Al-site Zr (Zr_Al) in alpha-aluminium oxide (space group R3̄c) (charge q = 0, spin moment 1 μB, orientationally averaged) was studied in HSE06 (partly with r2SCAN force constants) + T-matrix and Boltzmann transport (remark: the same calculation in r2SCAN missed its lab check; leaves out scattering by the defect's spin or reorientation), where its defect concentration giving ΔκL/κL,0 = −10% at 300 K equals 1.9e+19 cm^-3 and its defect concentration giving ΔκL/κL,0 = −50% at 300 K equals 3.4e+20 cm^-3.
Ga-site Pt (Pt_Ga) in gallium(III) nitride (charge state -1, 2 unpaired electrons, free-carrier scattering neglected, directionally averaged) was studied in PBEsol (partly with r2SCAN force constants) + T-matrix and Boltzmann transport (remark: the same calculation in r2SCAN missed its lab check on dopants that give free carriers; the defect's scattering is probably a little low; leaves out scattering by the defect's spin or reorientation), where its defect concentration giving ΔκL/κL,0 = −10% at 300 K equals 1.1e+18 cm^-3 and its defect concentration giving ΔκL/κL,0 = −50% at 300 K equals 2.6e+19 cm^-3.